WC gives HfYB4 (space group Pmmm) an atomic volume of 10.8 Å³ per atom.